Calculated properties

At the transition-state theory on r2SCAN+rVV10 level, the reaction MoO2Cl2 → MoO2Cl* + Cl* on hydroxylated monoclinic ZrO2(-111), with 4.5 bridging OH per nm² (1.33 nm² cell, gas at 10 Pa) (remark: this method missed its lab check on sticking probabilities; includes a rearrangement of the surface; other bonds change too; the product can fall back, so it assumes a further step that takes 1 s; with estimated vibrations) shows a log10(net TOF / s⁻¹) at 150 °C, without competing reactions of -1.7, a log10(net TOF / s⁻¹) at 250 °C, without competing reactions of -1.4, a log10(net TOF / s⁻¹) at 350 °C, without competing reactions of -1.2 and a log10(net TOF / s⁻¹) at 450 °C, without competing reactions of -1.1. At the transition-state theory on r2SCAN+rVV10 level, the reaction O-H* + WF6 → O-WF5* + HF at a full inhibitor layer of (dimethylamino)trimethylsilane (bound by SiMe3(NMe2) + H* → SiC3H9* + C2H7N; 2.8 per nm²) on amorphous SiO2 with 4.1 OH per nm² (1.45 nm² cell, gas at 10 Pa) (remark: not checked against measurements; one patch of a glass that a learned potential made; the slab has a lower form; with estimated vibrations) shows a log10(net TOF / s⁻¹) at 250 °C, without competing reactions of -15.3, a log10(net TOF / s⁻¹) at 400 °C, without competing reactions of -12.2 and a log10(net TOF / s⁻¹) at 550 °C, without competing reactions of -10.1.